Simulation summary

DFT-r2SCAN predicts that Tc3NiP4 [Pm] has a volume-normalized absorption cross section of a small nanosphere in water (400–700 nm) of 10 μm²/μm³ and a volume-normalized absorption cross section of a small nanosphere in water (700–1350 nm) of 3.2 μm²/μm³.